Calculated properties

Formula & Symmetry & Case & experiment & Theory & Remark & Conduction-band effective mass [m_0] \\
\hline
GeP4S7 & P-3m1 & - & - & LDA & - & 0.24 \\
CsRbZnFeH$_{6}$ & No. 156 & - & - & LDA & - & 1.69 \\
C$_{18}$H$_{10}$Cl$_{2}$ & No. 2 & at 4 GPa & - & r2SCAN+rVV10 & doubtful & 4.10 \\
MoSe2 & P-6m2 & - & MoSe2 (P63/mmc): electron mass 0.8 m_e (monolayer) & revTPSS & - & 0.66 \\
lanthanum zirconate pyrochlore & - & +2% (001) biaxial strain & - & PBEsol & - & 0.93 \\
CsSnSbBr$_{6}$ & No. 149 & - & - & vdW-DF-cx & - & 0.75 \\
BaSrSnS4 & I4mm & - & - & GLLB-SC & - & 0.50 \\
monoclinic tungsten trioxide & No. 14 & +1.5% [010]/[001] shear strain & unstrained WO3 (P21/c): electron mass 0.9 m_e (298 K, approximate value) & PBEsol & - & 0.38 \\